ωB97M-V//r²SCAN+rVV10 run on HCOOH adsorbed on dried amorphous SiO2, with strained, exposed Si and 1.4 free OH per nm², coverage 0.69 per nm², intact (remark: the same calculation in r2SCAN+rVV10 missed its lab check; one small patch, and a learned potential made the glass; the surface is metastable, as it has a lower form; at best metastable, as a reacted form is lower in r2SCAN+rVV10) finished: energy of adsorption, negative when adsorption is favorable = -1.00 eV